First-principles data

HSE06 predicts that La2MgSnO6 (P21/c) has a calculated least direct gap of 4.81 eV.

r²SCAN+rVV10 gives a (0001) slab of Sb7Te (#160) a surface energy of 0.22 J/m².

r2SCAN gives a (111) slab of TlRh2O4 (#227) a surface energy of 0.82 J/m².

r²SCAN, with a whole hole predicts that Al2Mo3N6 (#193) (element: N, hole: whole) has a first inflection of the N K edge with a whole hole of 397.9 eV, a first peak of the N K edge with a whole hole of 398.6 eV, a cross-section at the first peak of the N K edge with a whole hole of 1.949 Mb and a tallest peak of the N K edge with a whole hole of 398.6 eV.